[ωB97M-V//ωB97X-D3(BJ)] gaseous Si(O)HMe, name: hydrido(methyl)oxosilicon (remark: not checked against measurements; the ion is at best metastable): first adiabatic ionization energy = 9.87 eV
[r2SCAN + SOC] CaGa in No. 63, r2SCAN structure, axes a < c < b (remark: the lattice has imaginary phonons at 295 K in one or more functionals): mean Fermi velocity vF = 6.52 ×10⁵ m/s